First-principles data

Compound & Symmetry & Functional & Remark & Result \\
\hline
In2Ga2P3Bi & Cmm2 & PBEsol & - & shear modulus (Hill average) 30.66 GPa; Young's modulus (Hill average) 78.77 GPa; Poisson's ratio (Hill average) 0.285; longitudinal speed of sound in a polycrystal 4.301 km/s; transverse speed of sound in a polycrystal 2.360 km/s; elastic Debye temperature 266.8 K \\
orthorhombic Hf2 N1 Sc1 & Cmmm & PET-MAD-S 1.6 (machine-learned potential) & - & shear modulus (Hill average) 43.27 GPa; Young's modulus (Hill average) 115.2 GPa; Poisson's ratio (Hill average) 0.331; longitudinal speed of sound in a polycrystal 4.198 km/s; transverse speed of sound in a polycrystal 2.108 km/s; elastic Debye temperature 269.9 K \\
rhombohedral Ca1 Cd1 Se2 & R-3m & PET-OMat-S+D3(BJ) (machine-learned potential) & - & shear modulus (Hill average) 27.23 GPa; Young's modulus (Hill average) 70.53 GPa; elastic constant C11 96.76 GPa; elastic constant C12 38.44 GPa; elastic constant C13 40.34 GPa; elastic constant C33 85.37 GPa \\
trigonal B1 Pd1 Ti1 & P-3m1 & MACE-MPA-0 (machine-learned potential) & - & shear modulus (Hill average) 56.13 GPa; Young's modulus (Hill average) 144.7 GPa; elastic constant C11 263.2 GPa; elastic constant C12 81.79 GPa; elastic constant C13 58.88 GPa; elastic constant C33 150.1 GPa \\
In4GaAlN6 & P3m1 & PBEsol & - & shear modulus (Hill average) 64.04 GPa; Young's modulus (Hill average) 168.2 GPa; elastic constant C11 235.1 GPa; elastic constant C12 106.4 GPa; elastic constant C13 95.30 GPa \\
Rb2AuH & R-3m & PET-MAD-S 1.6 (machine-learned potential) & - & shear modulus (Hill average) 7.76 GPa; Young's modulus (Hill average) 19.02 GPa; elastic constant C11 19.11 GPa; elastic constant C12 5.52 GPa; elastic constant C13 8.34 GPa; elastic constant C33 22.90 GPa \\
Ca2CdSeO6 & R-3 & PBEsol & - & shear modulus (Hill average) 41.03 GPa; Young's modulus (Hill average) 111.1 GPa; Poisson's ratio (Hill average) 0.353; longitudinal speed of sound in a polycrystal 5.960 km/s; transverse speed of sound in a polycrystal 2.838 km/s \\
trigonal Hg2 Mg1 S6 Zn3 & P3m1 & MACE-MPA-0+D3(BJ) (machine-learned potential) & - & shear modulus (Hill average) 19.78 GPa; Young's modulus (Hill average) 53.90 GPa; elastic constant C11 90.83 GPa; elastic constant C12 53.39 GPa; elastic constant C13 44.93 GPa; elastic constant C33 120.9 GPa \\
CdHg3Se3Te & R3m & PET-MAD-S 1.6 (machine-learned potential) & - & shear modulus (Hill average) 11.49 GPa; Young's modulus (Hill average) 31.72 GPa; elastic constant C11 62.37 GPa; elastic constant C12 31.80 GPa; elastic constant C13 36.12 GPa; elastic constant C33 63.45 GPa \\
Nb5CN4 & P-6m2 & MACE-MPA-0 (machine-learned potential) & - & shear modulus (Hill average) 140.2 GPa; Young's modulus (Hill average) 372.4 GPa; elastic constant C11 579.4 GPa; elastic constant C12 264.0 GPa; elastic constant C13 221.1 GPa; elastic constant C33 673.7 GPa \\
tetragonal Al4 In1 N5 & I-4m2 & PBEsol & - & shear modulus (Hill average) 97.38 GPa; Young's modulus (Hill average) 248.7 GPa; elastic constant C11 354.0 GPa; elastic constant C12 55.77 GPa; elastic constant C13 151.1 GPa \\
TaAl2W6Ti3 & Imm2 & EAM (force field) & doubtful: it relaxed to a cell whose proportions differ from the given one's by over 8% & shear modulus (Hill average) 80.58 GPa; Young's modulus (Hill average) 213.6 GPa; highest zone-centre vibration of the computed cell 318.2 cm⁻¹; energy of mixing from TaW2Ti and AlW2Ti in the Imm2 structure 9.489 meV/atom; Poisson's ratio (Hill average) 0.325; longitudinal speed of sound in a polycrystal 5.056 km/s \\